formula  system  method  remark  result
CH3C + O → CH2C + OH reaction with all species adsorbed on Ni(111)  -  r²SCAN+rVV10//rev-vdW-DF2  not checked against measurements  ΔE_r (each adsorbed species calculated separately) 0.17 eV
the reaction Rh(cyclo[CCH2CH2CHCHCH2CH2CH])(EtCp)* → Rh(EtCp)* + cyclo[CCH2CH2CHCHCH2CH2CH]* on Rh(211)  -  optB88-vdW//rev-vdW-DF2  this method puts whole depositions too far uphill  ΔE_r (each adsorbed species calculated separately) -1.32 eV
dissociation of adsorbed CCH2CH2C into adsorbed CCH2CHC and H on Ru(0001)  -  rev-vdW-DF2  not checked against measurements  ΔE_r (each adsorbed species calculated separately) -0.21 eV
bare Cu(111)  reaction MoCl5 → MoCl4* + Cl* at a full inhibitor layer of acetic acid (bound by AcOH → C2H3O2* + ½ H2; 6.7 per nm²), less one molecule per cell,, 1.48 nm² cell  rev-vdW-DF2//r²SCAN+rVV10  not checked against measurements; the inhibitors move aside, over an unknown barrier  ΔE_rxn (separated reactants → adsorbed products) -1.71 eV
reaction Ta((CH3)3CN)(N(CH3)2)3* + H* → Ta((CH3)3CN)(N(CH3)2)2* + HN(CH3)2* on Al-terminated Al3Ta(110)  -  r²SCAN+rVV10//rev-vdW-DF2  this method puts whole depositions too far uphill  ΔE_r (each adsorbed species calculated separately) -0.68 eV
reaction N2* → 2 N* on Si-terminated C49-TiSi2(021) (axes a < c < b)  -  optB88-vdW//rev-vdW-DF2  not checked against measurements  ΔE_r (each adsorbed species calculated separately) -2.46 eV
cleavage of hydrogen from surface-bound CH2NH, with CHNH and H both staying adsorbed, on NbSi2(10-12) terminated by silicon  -  optB88-vdW//rev-vdW-DF2  not checked against measurements  ΔE_r (each adsorbed species calculated separately) -0.05 eV
the reaction cyclo[CH2CH2CHCHCH]* → CpH* + H* on Al-terminated RuAl(100)  -  r²SCAN+rVV10//rev-vdW-DF2  not checked against measurements  ΔE_r (each adsorbed species calculated separately) 0.32 eV
bare Mo(110) slab  reaction Mo(CO)6 → Mo(CO)5* + CO* at a full inhibitor layer of bis(dimethylamino)dimethylsilane (bound by SiMe2(NMe2)2 → SiC6H17N2* + ½ H2; 2.0 per nm²), 1.54 nm² supercell  r²SCAN+rVV10  not checked against measurements; the inhibitors move aside, over an unknown barrier  ΔE_rxn (separated reactants → adsorbed products) -3.28 eV
amorphous MoO3 with 4.1 OH per nm² (a model of molybdenum's native oxide)  reaction O-H* + HfCl4 → O-HfCl3* + HCl, 1.46 nm² cell  optB88-vdW//r²SCAN+rVV10  not checked against measurements; one patch of a glass that a learned potential made  ΔE_rxn (separated reactants → adsorbed products) -0.80 eV; reaction energy between isolated reactants and isolated products -0.20 eV; product desorption energy 0.60 eV
dissociation of adsorbed SiH2F2 into adsorbed SiHF2 and H on W(110)  -  RPBE//rev-vdW-DF2  not checked against measurements  ΔE_r (each adsorbed species calculated separately) -0.10 eV
hydrogenated amorphous silicon carbonitride (SiCN:H) with 39% H (modelled as Si36N22C28H54)  reaction Si-N + CH3OH → Si-OCH3 + H-N of one molecule with one Si-N bond, at one 1.72 Å bond picked as typical, with the attacked Si bonded to 2 N and 2 C, and the leaving N to 3 Si at angles of 113° and 121° to the bond  PBE0-D3(BJ) on r²SCAN+rVV10 geometries  the same calculation in r2SCAN+rVV10 missed its lab check on reaction energies; the glass is a bond-switching model; the attacked bond doesn't fully break  energy of reaction from the separated gas molecule and glass, negative when energetically favored 1.30 eV
SiCl3OC(CH3)(CHC(CH3)(O))* → SiCl2OC(CH3)(CHC(CH3)(O))* + Cl* on Si-terminated NiSi2(111)  -  optB88-vdW//rev-vdW-DF2  not checked against measurements; a lower, chelated state may have been missed  ΔE_r (each adsorbed species calculated separately) -1.00 eV
cleavage of iodine from surface-bound CH3I, with CH3 and I both staying adsorbed, on tetragonal WSi2(112) terminated by silicon  -  rev-vdW-DF2  not checked against measurements  ΔE_r (each adsorbed species calculated separately) -2.19 eV
amorphous Si3N4, surface groups: 4.3 NH2/nm² + 4.3 NH/nm²  reaction NH2* + butanal → N=C4H8* + H2O, 1.16 nm² supercell  r²SCAN+rVV10  not checked against measurements; its edge-sharing tetrahedra may be unusually reactive; one patch of a glass that a learned potential made; the slab has a lower form  ΔE_rxn (separated reactants → adsorbed products) -0.48 eV; reaction energy between isolated reactants and isolated products 0.12 eV; product desorption energy 0.61 eV
AlFI3* → AlFI2* + I* on Al/Rh-terminated RhAl(110)  -  rev-vdW-DF2  this method puts whole depositions too far uphill; an adsorbate has partly split; a bond is so stretched that an adsorbate may be little more than its pieces  ΔE_r (each adsorbed species calculated separately) -0.44 eV